Calculated properties

With ωB97M-V//ωB97X-D3(BJ), we obtain for the gas-phase dissociation PH2(OSiMe3)⁻ → PH(OSiMe3)⁻ + H (remark: not checked against measurements; the ion is at best metastable) an energy change on dissociation at 0 K of 1.77 eV. Calculations on the unimolecular decomposition VOF₃⁻ → O⁻ + VF₃ in vacuum with ωB97M-V//ωB97X-D3(BJ) (remark: not checked against measurements; unsure, as CCSD(T) disagrees) yield an energy change on dissociation at 0 K of 6.67 eV. Calculations on the gas-phase dissociation Ta(tBu)Cl4⁺ → Ta(tBu)Cl3 + Cl⁺ with ωB97M-V//ωB97X-D3(BJ) (remark: not checked against measurements) yield an energy change on dissociation at 0 K of 8.40 eV. Calculations on the gas-phase dissociation InCl(OtBu)⁺ → In(OtBu)⁺ + Cl with ωB97M-V//ωB97X-D3(BJ) (remark: not checked against measurements; the ion is at best metastable) yield an energy change on dissociation at 0 K of 2.83 eV. With ωB97M-V//ωB97X-D3(BJ), we obtain for the gas-phase dissociation SeH(NHMe)⁻ (in loosely held pieces) → SeH⁻ + NHMe (remark: not checked against measurements) an energy change on dissociation at 0 K of 0.44 eV. With ωB97M-V//ωB97X-D3(BJ), we obtain for removal of a neutral OH fragment from TaCl₂(OH)⁺ in vacuum to leave TaCl₂⁺ (remark: not checked against measurements) an energy change on dissociation at 0 K of 6.02 eV. Calculations on the Sn(OH)₃⁻ + F dissociation channel of isolated SnF(OH)₃⁻ with ωB97M-V//ωB97X-D3(BJ) (remark: not checked against measurements) yield an energy change on dissociation at 0 K of 3.18 eV. Calculations on the gas-phase dissociation ZnMe(CH2Ph)⁻ → ZnMe + CH2Ph⁻ with ωB97M-V//ωB97X-D3(BJ) (remark: not checked against measurements; the ion is at best metastable) yield an energy change on dissociation at 0 K of 1.54 eV. With ωB97M-V//ωB97X-D3(BJ), we obtain for the gas-phase dissociation HfCl3(OiPr)⁺ → HfCl3 + OiPr⁺ (rearranged) (remark: not checked against measurements) an energy change on dissociation at 0 K of 0.91 eV. Calculations on the gas-phase release of a singly charged oxygen cation from As(O)H₂⁺ to form AsH₂ with ωB97M-V//ωB97X-D3(BJ) (remark: not checked against measurements) yield an energy change on dissociation at 0 K of 7.91 eV. Calculations on the gas-phase dissociation SiMeCl2⁻ → SiMeCl + Cl⁻ with ωB97M-V//ωB97X-D3(BJ) (remark: not checked against measurements) yield an energy change on dissociation at 0 K of 1.95 eV. With ωB97M-V//ωB97X-D3(BJ), we obtain for the gas-phase dissociation SiMe2F2⁺ → SiMe2F⁺ + F (remark: not checked against measurements) an energy change on dissociation at 0 K of 3.10 eV. With ωB97M-V//ωB97X-D3(BJ), we obtain for the gas-phase dissociation Ir(thd)(CO)2⁻ → Ir(CO)2 + thd⁻ (thd: 2,2,6,6-tetramethyl-3,5-heptanedionato) (remark: not checked against measurements) an energy change on dissociation at 0 K of 2.27 eV. Calculations on the gas-phase dissociation CF3CHFCF3⁻ (much stretched) → CF3CHFCF2 + F⁻ (parent molecule: 1,1,1,2,3,3,3-heptafluoropropane) with ωB97M-V//ωB97X-D3(BJ) (remark: not checked against measurements) yield an energy change on dissociation at 0 K of 2.13 eV. With ωB97M-V//ωB97X-D3(BJ), we obtain for the unimolecular decomposition Ni(O)H⁻ → O⁻ + NiH in vacuum (remark: not checked against measurements) an energy change on dissociation at 0 K of 4.06 eV. With ωB97M-V//ωB97X-D3(BJ), we obtain for the gas-phase dissociation GeMeBr2⁺ → GeMeBr + Br⁺ (remark: not checked against measurements) an energy change on dissociation at 0 K of 6.17 eV. With ωB97M-V//ωB97X-D3(BJ), we obtain for the HfF₂Cl⁻ + F dissociation channel of isolated HfF₃Cl⁻ (remark: not checked against measurements) an energy change on dissociation at 0 K of 6.24 eV. Calculations on the gas-phase dissociation IrCp(PMe3)⁻ → Ir(PMe3) + Cp⁻ with ωB97M-V//ωB97X-D3(BJ) (remark: not checked against measurements) yield an energy change on dissociation at 0 K of 2.09 eV. Calculations on the gas-phase dissociation Hf(OiPr)⁺ → Hf⁺ + OiPr with ωB97M-V//ωB97X-D3(BJ) (remark: not checked against measurements; spin-contaminated; an atom's spin-orbit lowering may be too small) yield an energy change on dissociation at 0 K of 5.77 eV. With ωB97M-V//ωB97X-D3(BJ), we obtain for the gas-phase dissociation Ti(OtBu)2⁻ → Ti(OtBu) + OtBu⁻ (remark: not checked against measurements; a ground state's spin is unsure) an energy change on dissociation at 0 K of 3.85 eV. Calculations on the Nb(NH₂)₂⁻ + O dissociation channel of isolated NbO(NH₂)₂⁻ with ωB97M-V//ωB97X-D3(BJ) (remark: not checked against measurements) yield an energy change on dissociation at 0 K of 7.90 eV. With ωB97M-V//ωB97X-D3(BJ), we obtain for the gas-phase dissociation MoOCl(NMe2)⁻ → MoO(NMe2)⁻ + Cl (remark: not checked against measurements) an energy change on dissociation at 0 K of 5.08 eV. Calculations on the gas-phase dissociation AlCl(NH3)⁺ → Al(NH3) + Cl⁺ with ωB97M-V//ωB97X-D3(BJ) (remark: not checked against measurements; a structure keeps a stray imaginary mode) yield an energy change on dissociation at 0 K of 10.91 eV. Calculations on gas-phase cleavage of Fe(NO)₂⁺ into Fe(NO) and NO with charge retention on NO with ωB97M-V//ωB97X-D3(BJ) (remark: not checked against measurements; unsure, as CCSD(T) disagrees; spin-contaminated; a ground state's spin is unsure) yield an energy change on dissociation at 0 K of 3.69 eV. Calculations on the TiCl(NH₃)⁻ + Cl dissociation channel of isolated TiCl₂(NH₃)⁻ with ωB97M-V//ωB97X-D3(BJ) (remark: not checked against measurements; a ground state's spin is unsure; spin-contaminated) yield an energy change on dissociation at 0 K of 5.00 eV. With ωB97M-V//ωB97X-D3(BJ), we obtain for the RuBr(CO)₂⁻ + Br dissociation channel of isolated RuBr₂(CO)₂⁻ (remark: not checked against measurements) an energy change on dissociation at 0 K of 3.01 eV. With ωB97M-V//ωB97X-D3(BJ), we obtain for the unimolecular decomposition of isolated Si(NCO)⁻ to NCO⁻ and atomic Si (remark: not checked against measurements) an energy change on dissociation at 0 K of 2.38 eV. With ωB97M-V//ωB97X-D3(BJ), we obtain for the gas-phase dissociation SiHBr3⁺ → SiBr3 + H⁺ (remark: not checked against measurements) an energy change on dissociation at 0 K of 6.90 eV. With ωB97M-V//ωB97X-D3(BJ), we obtain for the gas-phase dissociation S(OH)(OiPr)⁺ → S(OH) + OiPr⁺ (rearranged) (remark: not checked against measurements) an energy change on dissociation at 0 K of 0.29 eV. Calculations on the gas-phase dissociation Mo(NtBu)2Br⁻ → Mo(NtBu)2 + Br⁻ with ωB97M-V//ωB97X-D3(BJ) (remark: not checked against measurements; a ground state's spin is unsure) yield an energy change on dissociation at 0 K of 2.63 eV. Calculations on the Mo(O)H₂⁻ + O dissociation channel of isolated MoO₂H₂⁻ with ωB97M-V//ωB97X-D3(BJ) (remark: not checked against measurements; unsure, as CCSD(T) disagrees; a ground state's spin is unsure) yield an energy change on dissociation at 0 K of 7.33 eV. Calculations on the gas-phase dissociation CoCl2(tmeda)⁺ → CoCl2 + tmeda⁺ (tmeda: tetramethylethylenediamine) with ωB97M-V//ωB97X-D3(BJ) (remark: not checked against measurements) yield an energy change on dissociation at 0 K of 1.50 eV.